Relaxed structures from a DFT study of the gas-phase protolysis Hf(OH)I3 + H2O → Hf(OH)2I2 + HI

They can include metastable forms and fragments. Learned potentials proposed many of the starting structures.

The reactants' complex (3 H, 1 Hf, 3 I and 2 O atoms, singlet), relaxed in ωB97X-D3(BJ):
9
pbc="F F F"
Hf 0.164 0.451 0.136
I -0.544 2.023 -1.915
I -1.848 -0.224 1.846
I 2.341 -1.124 -0.321
O 1.014 1.696 1.258
H 1.462 2.281 1.867
O -0.825 -1.333 -1.032
H -1.566 -1.74 -0.558
H -0.199 -2.03 -1.28
